DFT results

formula & case & theory & remark & result \\
\hline
hydroxyl-covered anatase TiO$_2$(001) with a terminal OH density of 4.7 × 10¹⁴ cm⁻² & O atom (in F2HOTi; bonded to H and Ti, and to Ti of the surface; donating an H bond to O) of the adsorbed product of the step O-TiF3* + H2O → O-TiF2(OH)* + HF (earlier: TiF4 binds at O-H and loses F as HF), surface concentration Γ = 0.78 nm⁻² & r2SCAN ΔSCF on r2SCAN+rVV10 geometries & its lab check passed, but had no case like this; the real surface's full reconstruction is left out; the product may have lower forms & binding energy E$_b$ of the oxygen 1s level with respect to the vacuum level of the surface without adsorbates (calibrated to one measured line) 536.73 eV; oxygen 1s core-electron binding energy shift (ΔCEBE) from the same level in the substrate 1.07 eV; O 1s XPS shift due to initial-state effects, measured from the substrate's own peak -0.03 eV; final-state (screening) contribution to the O 1s binding energy shift from the substrate line 1.10 eV \\
clean α-quartz SiO$_2$(0001), reconstructed with Si–O–Si bridges & surface O atom (bonded to 2 Si, and to Al of the adsorbate; 0.1 Å above the adsorbate-free surface's top heavy atom) beside intact adsorbed AlMe2(OiPr), surface concentration Γ = 0.70 nm⁻² & PBEsol ΔSCF on r2SCAN+rVV10 geometries & its lab check passed, but had no case like this & binding energy E$_b$ of the oxygen 1s level with respect to the vacuum level of the surface without adsorbates (calibrated to one measured line) 538.98 eV; oxygen 1s core-electron binding energy shift (ΔCEBE) from the same level in the substrate 0.69 eV \\